Simulation summary

Q: What does DFT-HSE06 give for Zr_Nb in trigonal NbTa2CN2 (space group P3m1) (1 out of 4)?
A: The density of states within about 0.4 eV of the Fermi level is 0.343 states/eV per atom.

Q: What does LDA (VWN) give for a (110)-oriented tetragonal FeRu2Nb surface (space group P4/mmm) (11.0 Å thick film)?
A: The density of states within about 0.2 eV of the Fermi level is 1.015 states/eV per atom, the spin polarisation near the Fermi level is -9.42 % and the largest spin moment on one atom is 2.913 μB.

Task: estimate the DFT-HSE06 result for triclinic AlMnY3PS6 (space group P1) (distant dopant pair) (remark: not the ground state).
Answer: calculated widest gap near the Fermi level 0.771 eV, calculated gap between filled and empty levels 0.771 eV, net spin moment of the cell 8 μB, largest spin moment on one atom 4.088 μB and interaction energy of the pair (negative for attraction) -0.136 eV

Q: What does vdW-DF-cx+U+SOC give for Nb_Zn in wurtzite zinc(II) oxide (1 out of 18) (remark: doubtful: the moment doesn't fit the electron count, so bands are partly filled on this k-mesh)?
A: The net spin moment of the cell is 1.885 μB, the largest spin moment on one atom is 1.307 μB and the largest orbital moment on one atom, in size is 0.084 μB.

Task: estimate the DFT-PBEsol result for monoclinic PtSn2S5Se (space group Cm).
Answer: mean electron effective mass 0.74 m_e

Q: What does PBEsol+DMFT give for Li_Ru⁰ in monoclinic RuCa2LiO6 (space group P21/c) (40 atoms/cell)?
A: The largest lasting moment of a d shell in the paramagnet is 0.515 μB and the largest instantaneous moment of a d shell is 1.732 μB.

Q: What does TM give for orthorhombic Nb5Ge2Sb (space group Fmmm)?
A: The density of states within about 0.4 eV of the Fermi level is 0.576 states/eV per atom.

Task: estimate the DFT-r2SCAN result for rhombohedral Ga2In3As4Sb (space group R3m).
Answer: formation energy -0.32 eV/atom